| Compound | System | Method | Remark | Result |
|---|---|---|---|---|
| polar orthorhombic (Pca21) ZrO2 with Sr on 3.12% of the cation sites and compensating vacancies on 1.56% of the O sites | (001) film at +1% biaxial strain, one quasi-random Zr31SrO63 cell, uniform polarization reversal through the tetragonal structure | r2SCAN+rVV10 | the tetragonal structure is distorted | average displacement of the anions with respect to the cations 0.508 angstrom; average effective charge carried by an anion during switching -1.93 e |
| gas-phase ion-pair formation e⁻ + MoCp(CO)2(NO) → MoCp(CO)(NO)⁻ + CO⁺ + e⁻ | - | r2SCAN-D4//ωB97X-D3(BJ) | not checked against measurements | thermodynamic threshold (T = 0 K) 14.71 eV |
| adsorbate-free Ru(0001) | surface Ru atom (bonded to H and 9 Ru; level with the adsorbate-free surface's top heavy atom; one of 4 alike) beside reacted Si2H6 (split into H2Si2 (on Ru) and 4 × H (on Ru)), 0.99 nm⁻² coverage | r2SCAN+rVV10 | other products may be lower | length of the Ru–H bond 1.90 angstrom; length of the shortest ruthenium–ruthenium bond 2.57 angstrom; d_max(Ru–Ru) 2.75 angstrom |
| Si3N4 | recoiling Si atom, β-Si3N4 structure, bonded to 4 N, 182-atom cell at 0 K, kicked along [-0.23 -0.31 0.54 1], 41° from pointing at a bonded neighbour, on a line that passes 0.8 Å from the N atom 3.8 Å ahead | r2SCAN molecular dynamics | not checked against measurements; run without spin, though a magnetic state lies lower | E_stored (relaxed defects, E_PKA = 56.3 eV) 14.99 eV |
| CuAu-type LiBi | - | TASK | not checked against measurements | Fermi surface area (both spin channels included) 30.2 Å⁻²; average carrier speed at the Fermi level 16.7 ×10⁵ m/s; N(E_F) 0.294 states/(eV atom) |
| XeF2 adsorbed on Si(100)-(2×1), with one H on each dimer atom | coverage 0.85 per nm², intact | rev-vdW-DF2//r2SCAN+rVV10 | not checked against measurements; at best metastable, as a reacted form is lower in r2SCAN+rVV10 | binding energy to the surface (negative if bound) -0.21 eV |
| Ge(100)-(2×1) slab with one OH at the same end of every dimer in a row and one H at the opposite end | surface O atom (bonded to Ge, and to Mo of the adsorbate; level with the adsorbate-free surface's top heavy atom) beside the adsorbed product of the step O-H* + MoO2Cl2 → O-MoO2Cl* + HCl, 0.78 nm⁻² coverage | r2SCAN+rVV10 | the product may have lower forms | length of the O–Ge bond 1.83 angstrom; O(surface)-Mo(adsorbate) bond distance 1.85 angstrom |
| DEZ adsorbed on the clean Pt(111) surface | coverage 0.94 per nm², reacted: split into ZnC2H5 (on Pt) and C2H5 (on Pt), 1 Zn-C bond opened | r2SCAN+rVV10 | - | minimum Zn-Pt distance between adsorbate Zn and surface Pt 2.55 angstrom; minimum C-Pt distance between adsorbate C and surface Pt 2.07 angstrom |
| freestanding (001)-oriented film of GeO2 in the α-PbO2 structure (Pbcn, 3 cation layers thick) | 4.3 x 5.3 x 4.8 Å reference cell for hkl, uncovered surfaces | r2SCAN+rVV10 | not checked against measurements; it may have no barrier to the lower form; only metastable | absolute in-plane polar displacement of the cations with respect to the anions at mid-film 0.134 angstrom; magnitude of the relative cation–anion displacement along the surface normal in the middle of the slab 0.000 angstrom |
| interstitial H in amorphous In-Zn oxide (In:Zn = 1:3) | - | DFT (r2SCAN) | a learned potential made the glass; not checked against measurements; the RPA puts such levels lower in energy; some of its traps are shallow in r2SCAN, and may ionise in a larger cell | sample-to-sample standard deviation of the +1/-1 charge-state transition level, between the ground-state sites of each charge 0.22 eV |
| a-In-Ga-Zn-O (In:Ga:Zn = 3:2:1) containing an H_i defect | N = 4 sites, environment 1 In + 1 Zn, mean | hybrid DFT (HSE06) | a learned potential made the glass; not checked against measurements; in r2SCAN it would probably ionise first at some sites; a larger cell would probably lower r2SCAN's barrier at some sites | lowest saddle-point energy relative to the metal-bound H state for a single hop to a hydroxyl, q = -1 0.87 eV |
| InGaZnO4 in a low-density amorphous state at 5.53 g/cm³ | O atom (bonded to 1 Ga and 2 Zn; to 1 Ga and 3 Zn without the defect; 2.85 Å from the defect) at an O vacancy (charge 0; the missing O was bonded to 1 Ga and 3 Zn; nearest metals Zn at 1.7 Å, Ga at 1.8 Å, Zn at 2.2 Å, Zn at 3.3 Å and Zn at 3.5 Å) | HSE06 on r2SCAN geometries | such values missed their lab check; a learned potential made the glass | nuclear quadrupole coupling constant C_Q of ¹⁷O 4.51 MHz |
| adsorbate-free Ir(111) | Al atom (bonded to 2 C and Cl, and to 3 Ir of the surface) of intact adsorbed AlMe2Cl, 0.98 nm⁻² coverage | r2SCAN ΔSCF on r2SCAN+rVV10 geometries | not checked against measurements; partly dissociated, with a bond stretched by over 18% | shift in Al 2p3/2 binding energy from that of Al bonded to 2 C and Cl in gas-phase dimethylaluminum chloride (DMAC), after adding the surface's pre-adsorption work function -1.97 eV; initial-state part of the Al 2p3/2 shift (relative to Al bonded to 2 C and Cl in gaseous AlMe2Cl, after adding the adsorbate-free surface's work function) 0.91 eV; final-state (screening) part of the Al 2p3/2 shift (relative to Al bonded to 2 C and Cl in gaseous AlMe2Cl, after adding the adsorbate-free surface's work function) -2.88 eV |
| borosilicate glass with an atomic ratio B:Si = 4:15 (modeled as Si30B8O72) | one H2 molecule, single-cell bottleneck in a ring containing 8 silicon and 8 oxygen atoms, center-to-nearest-atom distance 2.09 Å in the pristine glass, closest approach 2.41 Å between H and O | PBE0-D3(BJ) on r2SCAN+rVV10 geometries | not checked against measurements; the glass is a bond-switching model | permeation energy barrier ΔE_perm (top of the easiest pathway through the glass, with the free gas as zero) 0.24 eV; migration energy E_m (deepest site to the peak of the lowest-barrier path across the glass) 0.38 eV |
| the gas-phase dissociative ionization e⁻ + In(allyl)2 → In(allyl) + allyl⁺ + 2 e⁻ | - | B2GP-PLYP-D3(BJ)//ωB97X-D3(BJ) | not checked against measurements; a structure keeps a stray imaginary mode | thermodynamic threshold (T = 0 K) 8.24 eV |
| Zn2SiO4 in the amorphous state | reaction Si-O + HF → Si-F + H-O of one molecule with one Si-O bond, at a representative 1.63 Å Si–O bond, with the attacked Si coordinated by 4 O, and the leaving O by 1 Si and 2 Zn at 122° and 129° to that bond | r2SCAN on r2SCAN+rVV10 geometries | barely checked against measurements; a learned potential made the glass; other bonds change too; probably about 0.2 eV too low, to judge by coupled cluster on molecules; the search is unsure in glasses with a metal; a higher saddle may lie on the way | transition-state energy relative to the gas-phase molecule and pristine glass 1.45 eV |